Simulation summary

crystal  system  method  remark  result
surface reaction Ir(CH<sub>2</sub>CHCH<sub>2</sub>)(CO)<sub>3</sub>(a) → Ir(CH<sub>2</sub>CHCH<sub>2</sub>)(CO)<sub>2</sub>(a) + CO(a) over Si-terminated IrSi(011) (axes b < a < c)  -  optB88-vdW//rev-vdW-DF2  the same calculation in rev-vdW-DF2 missed its lab check  activation barrier from the adsorbed reactant 0.11 eV; energy of the transition state relative to the gas-phase reactant -2.71 eV
HCN* → CN* + H* on N/Ti-terminated TiN(100)  -  RPBE//rev-vdW-DF2  -  activation barrier from the adsorbed reactant 0.69 eV; energy of the transition state relative to the gas-phase reactant 0.62 eV
elementary step CH<sub>3</sub>CH(CH<sub>3</sub>)O* + * → CH<sub>3</sub>C(CH<sub>3</sub>)O* + H* on Rh(111)  -  rev-vdW-DF2  this method missed its lab check  activation barrier from the adsorbed reactant 0.60 eV
reaction MoH(cyclo[CCHCHCHCH])(CO)3* → MoH(CO)3* + cyclo[CCHCHCHCH]* on Mo(110)  -  rev-vdW-DF2  this method missed its lab check; the barrier may be far too high, as the path may not begin at the reactant's lowest pose  activation barrier from the adsorbed reactant 0.74 eV
the reaction MoH2Cp2* → MoH2(cyclo[CCHCHCHCH])(Cp)* + H* on Si-terminated hexagonal MoSi2(10-11)  -  optB88-vdW//rev-vdW-DF2  the same calculation in rev-vdW-DF2 missed its lab check  activation barrier from the adsorbed reactant 1.03 eV; energy of the transition state relative to the gas-phase reactant -0.31 eV
reaction Ni(Cp)* → Ni* + (Cp)* on Al/Ni-terminated NiAl(110)  -  rev-vdW-DF2  this method missed its lab check  activation barrier from the adsorbed reactant 1.74 eV
elementary step SiH<sub>2</sub>F* + * → SiH<sub>2</sub>* + F* on Ru(0001)  -  RPBE//rev-vdW-DF2  -  activation barrier from the adsorbed reactant 1.51 eV
the reaction Mo(NH3)* → Mo* + NH3* on Mo/N-terminated β-Mo2N(001)  -  RPBE//rev-vdW-DF2  -  activation barrier from the adsorbed reactant 0.92 eV
*CH<sub>3</sub>CHCH<sub>2</sub> → *CH<sub>3</sub>CHCH + *H on Al<sub>3</sub>Ti(110) (Al-terminated)  -  optB88-vdW//rev-vdW-DF2  the same calculation in rev-vdW-DF2 missed its lab check  activation barrier from the adsorbed reactant 0.88 eV; energy of the transition state relative to the gas-phase reactant 0.43 eV
the reaction Ti(N(CH3)2)2* → Ti(N(CH3)2)* + N(CH3)2* on Si/Ti-terminated C54-TiSi2(131) (axes a < b < c)  -  optB88-vdW//rev-vdW-DF2  the same calculation in rev-vdW-DF2 missed its lab check  activation barrier from the adsorbed reactant 1.66 eV
the reaction Ta(NH)Br* → TaNBr* + H* on N-terminated ε-TaN(10-11)  -  optB88-vdW//rev-vdW-DF2  the same calculation in rev-vdW-DF2 missed its lab check  activation barrier from the adsorbed reactant 0.88 eV
the reaction RuCl* → Ru* + Cl* on Al-terminated RuAl(100)  -  rev-vdW-DF2  this method missed its lab check  activation barrier from the adsorbed reactant 0.56 eV
the reaction CH2NH* → CH2N* + H* on Si-terminated NiSi2(111)  -  rev-vdW-DF2  this method missed its lab check  activation barrier from the adsorbed reactant 1.09 eV; energy of the transition state relative to the gas-phase reactant -0.33 eV
AlH(CH<sub>3</sub>)<sub>2</sub>Cl* → Al(CH<sub>3</sub>)<sub>2</sub>Cl* + H* on Al/Ir-terminated IrAl(110)  -  r²SCAN+rVV10//rev-vdW-DF2  the same calculation in rev-vdW-DF2 missed its lab check; a bond is so stretched that an adsorbate may be little more than its pieces  activation barrier from the adsorbed reactant 0.15 eV
the reaction Rh(C2H4)(CO)2* → Rh(CO)2* + C2H4* on Al/Rh-terminated RhAl(110)  -  rev-vdW-DF2  this method missed its lab check  activation barrier from the adsorbed reactant 0.65 eV
AlF<sub>2</sub>I* → AlFI* + F* on Al/Co-terminated CoAl(110)  -  rev-vdW-DF2  this method missed its lab check; a pose with a barely broken bond is lower  activation barrier from the adsorbed reactant 0.62 eV
Al(C<sub>2</sub>H<sub>5</sub>)Cl* → Al(C<sub>2</sub>H<sub>5</sub>)* + Cl* on Al/Sc-terminated Al<sub>3</sub>Sc(111)  -  r²SCAN+rVV10//rev-vdW-DF2  the same calculation in rev-vdW-DF2 missed its lab check  activation barrier from the adsorbed reactant 0.21 eV
the reaction SiH3CH3* → SiH2CH3* + H* on Si-terminated tetragonal WSi2(112)  -  RPBE//rev-vdW-DF2  the reactant is unbound in this method, so this means little  activation barrier from the adsorbed reactant 0.47 eV
SiH<sub>3</sub>Cl* dissociation to SiH<sub>2</sub>Cl* and H* on the Ni/Si-terminated NiSi(111) surface with 2.6 preadsorbed Si atoms per nm²  lateral cell area: 1.16 nm²  rev-vdW-DF2  this method missed its lab check on clean surfaces' barriers  activation barrier from the adsorbed reactant 0.29 eV; reverse activation barrier from the separately adsorbed products 1.00 eV; energy of the transition state relative to the gas-phase reactant -0.05 eV
*SiI<sub>2</sub> → *SiI + *I on TaSi<sub>2</sub>(10-12) (Si-terminated)  -  r²SCAN+rVV10//rev-vdW-DF2  the same calculation in rev-vdW-DF2 missed its lab check  activation barrier from the adsorbed reactant 0.01 eV; energy of the transition state relative to the gas-phase reactant -2.54 eV
CH<sub>3</sub>N* → CH<sub>2</sub>N* + H* on Hf/N-terminated HfN(100)  -  optB88-vdW//rev-vdW-DF2  the same calculation in rev-vdW-DF2 missed its lab check; the program warned about an electronic state  activation barrier from the adsorbed reactant 0.49 eV
AlCl2I* → AlCl2* + I* on the Al-terminated θ-CuAl2(001) surface  -  RPBE//rev-vdW-DF2  -  activation barrier from the adsorbed reactant 0.32 eV; energy of the transition state relative to the gas-phase reactant -0.91 eV
*SiBr<sub>4</sub> → *SiBr<sub>3</sub> + *Br on NbSi<sub>2</sub>(10-12) (Si-terminated)  -  RPBE//rev-vdW-DF2  the reactant is unbound in this method, so this means little  activation barrier from the adsorbed reactant 0.55 eV
scission of AlH(CH<sub>3</sub>)<sub>2</sub>F* into AlH(CH<sub>3</sub>)<sub>2</sub>* and F* on γ-TiAl(110) terminated by Al  -  RPBE//rev-vdW-DF2  -  activation barrier from the adsorbed reactant 0.70 eV